* CO on α-cristobalite SiO2(101) with 4.9 OCH3/nm², coverage 0.61 per nm², reacted: C2H3O (with CH3 from the surface, on O): r2SCAN+rVV10 (remark: not checked against measurements; other products may be lower) reactive adsorption energy from the gas (negative if exothermic) -1.58 eV
* WF6 adsorption on the pristine 2×1 diamond(100) surface with symmetric dimers, coverage 0.99 per nm², reacted: split into WF4 (on C) and 2 × F (on C), 2 W-F bonds opened: ωB97M-V//r2SCAN+rVV10 (remark: the same calculation in r2SCAN+rVV10 missed its lab check; other products may be lower) reactive adsorption energy from the gas (negative if exothermic) -2.37 eV
* XeF2 adsorbed on an amorphous HfO2 surface carrying 6.7 F per nm², coverage 0.84 per nm², reacted: split into Xe (unbound) and 2 × F (on Hf), 2 Xe-F bonds opened: rev-vdW-DF2//r2SCAN+rVV10 (remark: not checked against measurements; one small patch, and a learned potential made the glass; the surface is metastable, as it has a lower form; other products may be lower) reactive adsorption energy from the gas (negative if exothermic) -2.03 eV
* PDMAT on bare Ta(110), coverage 0.81 per nm², reacted: split into TaC8H24N4 (on Ta), C2H4N (on Ta) and 2 × H (on Ta), 1 Ta-N and 2 C-H bonds opened: rev-vdW-DF2 (remark: the same calculation in r2SCAN+rVV10 missed its lab check; other products may be lower) reactive adsorption energy from the gas (negative if exothermic) -5.31 eV